r2SCAN meta-GGA gives NbZrBaSe$_5$ (space group P1, triclinic) a net spin moment of 0.00 μB/atom.
r2SCAN meta-GGA gives MoCrYN$_4$ (space group P4$_1$22, tetragonal) a mass per unit volume of 5.76 g/cc, an energy relative to competing phases of 140 meV per atom and an energy of cohesion of 5.53 eV per atom.
r2SCAN meta-GGA predicts that Al$_3$CuO$_6$ (space group Pna2$_1$, orthorhombic) has a volume per atom of 9.2 Å^3/atom.
r2SCAN+D4 gives WNb$_2$O$_5$I$_6$(20$\bar{1}$) surface (space group C2, monoclinic) a surface energy σ of 0.20 J/m².
r2SCAN+rVV10 predicts that Ge$_2$MoS$_7$ (space group Pc, monoclinic) has a computed band gap E$_g$ of 1.64 eV.
r2SCAN with independent particles and HSE06's gap predicts that Al$_5$In$_4$Be$_4$LiSi$_6$N$_{20}$ (space group Pc, monoclinic) (gap: HSE06, wavelength: 589, thickness: 500) has a polarization-dependent absorption edge shift of 0.06 eV, an abs. coeff. (589 nm) of 0.00 per μm, a maximum theoretical power conversion efficiency (PCE) of a solar absorber layer 500 nm thick of 0.0 %, an ε$_∞$ (IPA) of 4.41 and a ν$_d$ of 38.1.
r2SCAN+rVV10 gives Zn$_2$OTe (space group P1, triclinic) a volume per atom of 20.4 Å^3/atom.
r2SCAN+rVV10 predicts that Bi2Sn2O5 (space group R-3m) has a mass per unit volume of 8.03 g/cc, an energy relative to competing phases of 329 meV per atom, an energy of cohesion of 4.15 eV per atom and a density of states at the Fermi energy of 0.15 per eV per atom.
r2SCAN meta-GGA predicts that Al$_3$FeLiAs$_4$ (space group R3m, rhombohedral) has a shear modulus of elasticity of 33 GPa and a Young's modulus (Y) of 85 GPa.
r2SCAN meta-GGA predicts that VB$_4$ (space group Pnnm, orthorhombic) has a net spin moment of 0.00 μB/atom.
diffusion Monte Carlo on cohesion (with LDA's fixed nodes) gives B$_6$S (space group Pbcm, orthorhombic) a DMC cohesive energy of 5.88 eV per atom.
r2SCAN meta-GGA gives the (100) surface of Na2BeB2O5 (space group P21) a surface energy σ of 0.15 J/m².